First-principles data

GGA-PBEsol run on Co3Mn3Sn2 [Amm2] finished: density of states within about 0.2 eV of the Fermi level = 1.116 states/eV per atom, spin polarisation near the Fermi level = -36.71 %, largest spin moment on one atom = 2.454 μB
GGA-PBE run on CoNi2Ru [Cc], -2.4% uniaxial strain along [100] finished: density of states within about 0.2 eV of the Fermi level = 1.463 states/eV per atom, spin polarisation near the Fermi level = -31.62 %, largest spin moment on one atom = 1.593 μB, energy relative to the unstrained cell = 6.756 meV/atom, uniaxial stress, positive in tension = -7.687 GPa
GGA-PBE run on Co3Si4V2 [P-3m1] finished: density of states within about 0.2 eV of the Fermi level = 0.345 states/eV per atom
r2SCAN meta-GGA run on LaNiSi [I41md], -1.5% biaxial strain in the (001) plane finished: density of states within about 0.2 eV of the Fermi level = 0.694 states/eV per atom, energy relative to the unstrained cell = 4.477 meV/atom, mean in-plane stress, positive in tension = -2.318 GPa
TPSS run on TaNbC2 [P4/mmm] finished: density of states within about 0.2 eV of the Fermi level = 0.333 states/eV per atom, mean Fermi velocity = 8.668 10⁵ m/s
DFT-LDA run on FeNbO6Pb2 [P4/mmm] finished: density of states within about 0.2 eV of the Fermi level = 0.329 states/eV per atom, spin polarisation near the Fermi level = -55.76 %, largest spin moment on one atom = 2.398 μB [experiment: PbFe0.5Nb0.5O3 (alloy, rhombohedral perovskite, R3): ordered moment = 0.8 μB (polycrystal, for Fe, 77 K, neutron diffraction)]
GGA-PBEsol run on ordered NiGe0.25Si0.75 [Pm], +1.5% uniaxial strain along [001] finished: density of states within about 0.2 eV of the Fermi level = 0.283 states/eV per atom
SCAN run on CuNiPdSn [F-43m], at 7.5 GPa finished: density of states within about 0.2 eV of the Fermi level = 0.456 states/eV per atom, mean Fermi velocity = 7.655 10⁵ m/s